DFT results

| crystal | space group | method | remark | excess enthalpy over a mechanical mixture of Immm RbPSe3 and Immm RbAsSe3 [meV/atom] |
|---|---|---|---|---|
| As1 P1 Rb2 Se6 | Imm2, orthorhombic | MS2 | doubtful: the cell and its end members may not have kept one structure | 0.818 |